Formula  Space group  System  Functional  Remark  Result
reaction AlCl3* → AlCl2* + Cl* on Al-terminated γ-TiAl(110) precovered with 17.5 F per nm²  -  lateral cell area: 1.37 nm²  rev-vdW-DF2  the layer has a lower arrangement that the search missed; the saddle has no imaginary mode on a rigid slab; the surface itself rearranges; the layer rearranges into a lower form than its reference; the search may have missed a lower arrangement of the layer; may include a further rebuilding of the surface  Al-Cl separation at the saddle point for the dissociating bond 2.46 angstrom; q_ads(TS), net Bader charge 0.09 e; ZPE(TS) − ZPE(reactant state) -0.01 eV
beta-Ga2O3  C2/m, #12  Mg_Ga-Cl_O, ground-state structure at each charge state q  HSEsol  the supercell may bias an open shell's anisotropy; not checked against measurements  change in formation energy per unit tensile biaxial strain in the (001) plane for charge state +1 with the Fermi level at the valence band maximum -159 meV/%; dE^f/dε under [100] uniaxial tension, charge state +1, EF = EV -25 meV/%
PtSSe (Se-Pt-S from the bottom) on PtSe2 bilayer sliding from AbC AbC to AbC BcA stacking  -  atomic planes listed from the bottom, A/B/C for anions, layers strained to share one in-plane unit cell  LDA  not checked against measurements  cell parameter a 3.636 angstrom; shift in the vacuum electrostatic potential step, Δ(V_above − V_below) -20.3 mV; 2D switchable OOP polarization (half the absolute change in dipole moment per area) 0.090 pC/m; interlayer slip barrier from AbC AbC stacking 76.18 meV per unit cell; Eb per area for sliding from AbC AbC stacking order 6.653 meV Å⁻²; barrier to interlayer sliding from the AbC BcA stacking order 7.96 meV per unit cell
amorphous phase of In-Ga-Zn-O with 1:3:6 cation stoichiometry  -  In atom (bonded to 6 O at 2.11 to 2.32 Å), pristine, quenched model 6  LAK on r2SCAN geometries  such values missed their lab check, which had only other elements; a learned potential made the glass; the sign means little, as η is near 1  C_Q(¹¹⁵In) -159 MHz
CdTe (space group F-43m) doped with 9.0×10²⁰ cm⁻³ Cu occupying 6.25% of the Cd sublattice  -  neutral dopant repeated periodically, cell clamped at the dopant-free r2SCAN+rVV10 lattice, SO coupling ignored  r2SCAN  not checked against measurements  spectral weight of the unfolded band at the Fermi surface 66 %; Cu contribution to the band at the Fermi level 21 %; band weight on replaced host atom (undoped, at FS) 1.0 %
In vacancy near the interface of In0.5Ga0.5As strained in-plane to the InP(001) lattice  -  5.1 Å from the interface 1 plane, in In0.5Ga0.5As, coordinated to 4 As  TASK  one site in one model; the defect moves or rebonds away from this site; not converged with the cell's size; the same calculation in HSE06 missed its lab check  effective correlation energy U (negative for negative-U behavior), charge state +2 -0.52 eV; effective correlation energy U (negative for negative-U behavior), charge state +1 1.14 eV; effective correlation energy U (negative for negative-U behavior), charge state 0 -0.88 eV
α-quartz SiO2(0001) with 9.7 F per nm²  -  etch step (*O)2SiF2 + Cl(g) → (*O)SiClF2 + *O• (Cl• breaking the Si-O back bond, from the Si side), 1.44 nm² cell  HSE06-D3(BJ)//r2SCAN+rVV10  not checked against measurements; without the halogen atom's spin-orbit coupling  adsorption energy of the unreacted molecule (negative = exothermic) -0.15 eV; reaction energy referenced to the separated reactants 1.17 eV
reaction RhCp(CO)2* + O* → Rh(CO)2* + cyclo[CH(O)CHCHCHCH]* on Rh(211)  -  -  harmonic transition-state theory on optB88-vdW//rev-vdW-DF2  the same calculation in rev-vdW-DF2 missed its lab check on barriers; the barrier may be far too high, as the path may not begin at the reactant's lowest pose  log₁₀(k_−1/s⁻¹), reverse step, per site with θ = 1 for each reacting adsorbate, T = 300 °C 4.7